Computed values

At the r²SCAN level, CaRu$_4$Ge$_4$Sb$_2$ [I-42m, no. 121] (nonmagnetic calculation) shows a shear modulus of elasticity of 86.5 GPa and a Young's modulus E of 216 GPa.
At the r2SCAN+rVV10 level, CsLiZn2Br6 [I4/mcm] shows a shear modulus of elasticity of 4.5 GPa and a Young's modulus E of 12 GPa.
At the r²SCAN level, Sc$_2$CuAl$_3$ [P6$_3$/mmc, no. 194] shows a shear modulus of elasticity of 76 GPa and a Young's modulus E of 182 GPa.
At the GGA-PBE level, EuIrAl$_4$Si$_2$ [P4/mmm, no. 123] shows a shear modulus of elasticity of 50 GPa and a Young's modulus E of 128 GPa.
According to r²SCAN, CeCdF$_6$ [Pmn2$_1$, no. 31] has a shear modulus of elasticity of 35 GPa and a Young's modulus E of 90 GPa.
At the GGA-PBE level, Zr4V8N7 [Cmm2] shows a shear modulus of elasticity of 108 GPa and a Young's modulus E of 280 GPa.
According to r²SCAN, CaLuIr$_4$B$_4$ [F222, no. 22] has a shear modulus of elasticity of 52 GPa and a Young's modulus E of 143 GPa.
At the GGA-PBE level, LaPt$_4$B$_4$ [P4$_2$/n, no. 86] shows a shear modulus of elasticity of 49 GPa and a Young's modulus E of 136 GPa.
According to r²SCAN, LaPt$_3$P [P4/nmm, no. 129] has a shear modulus of elasticity of 66 GPa and a Young's modulus E of 173 GPa.
According to GGA-PBE, CeZrCSe [P6$_3$mc, no. 186] has a shear modulus of elasticity of 74 GPa and a Young's modulus E of 184 GPa.
At the GGA-PBE level, Fe$_2$NiP$_6$ [Pnnm, no. 58] shows a shear modulus of elasticity of 123 GPa and a Young's modulus E of 296 GPa.
At the r2SCAN+rVV10 level, Au$_2$O$_3$ [Fdd2, no. 43] shows a shear modulus of elasticity of 46 GPa and a Young's modulus E of 123 GPa.